formula  symmetry  theory  longitudinal sound velocity vl (polycrystalline) [km s⁻¹]  transverse acoustic velocity vT in polycrystalline form [km s⁻¹]  θD^el [K]
IrMoGe  F-43m, #216  PET-MAD-S 1.6 (machine-learned potential)  4.418  1.950  253.7